Sn4S6SeTe (P3m1), neutral Se antisite on the Sn site (site 4 of 4), 36-atom cell, from the pure elements
functional: optB88-vdW
remark: doubtful: it includes the strain energy of another functional's geometry
E_form: 2.16 eV

(11-20) PdMgSrBa surface (R3m), 6.9 Å film
functional: r2SCAN+SOC
electron work function: 2.69 eV

Ga3Ba2Si (P-6m2)
functional: r²SCAN
a-axis length: 4.329 angstrom
unit cell dimension c: 10.29 angstrom
density ρ: 5.089 g/cm^3
average distance from each atom to its closest neighbor: 2.858 angstrom
minimum atomic pair distance r_min: 2.499 angstrom

AlRh2Nb (P4/mmm)
functional: GGA-PBEsol
lowest q = 0 optical phonon frequency ν_opt (minus sign if imaginary): 134.7 cm-1

Hg2Zn4S3Se3 (P1), Bi substituting for S (site 2 of 3), 1 in 6
functional: GGA-PBEsol
substitution energy: 2.41 eV

cryolite-type sodium hexafluoronickelate(III)
functional: r²SCAN
calculated energy gap between occupied and unoccupied states: 0.818 eV

Y3Sc3IrTe2 (P31m)
functional: HSE
D(E) averaged from about 0.4 eV below to about 0.4 eV above EF: 0.695 states/eV per atom

Sn2Nb (I4/mmm)
functional: r²SCAN
heat of formation: -0.06 eV per atom

In4AgLiSe6I2 (P1)
functional: PBEsol+D3(BJ)
average electron effective mass: 0.16 m_0

(100) AlAu6Pd2 surface (C2/m), 7.0 Å film
functional: r2SCAN+SOC
D(E) averaged from about 0.2 eV below to about 0.2 eV above EF: 0.324 states/eV per atom

Ga2PdLaSi (C2), Ni on the Si site, 1 in 5
functional: r2SCAN+rVV10
substitution energy: 0.77 eV

clinohedrite (CaH2ZnSiO5), neutral H vacancy (site 2 of 2), 40-atom cell, from the pure elements
functional: MACE-MPA-0 (machine-learned potential)
E_form: 2.33 eV